{"compound": "clean Co(0001)", "system": "ordered monolayer of the phosphonic acid C4H11O3P (R-PO(OH)2 → RPO3* + H2, R = butyl), Γ = 3.81 molecules nm⁻², 1/cell", "method": "optB88-vdW on rev-vdW-DF2 geometries", "remark": "not checked against measurements; uncertain by about 0.2 μB", "m_spin(coated FM slab) − m_spin(uncoated FM slab) [μB per molecule]": 0.2}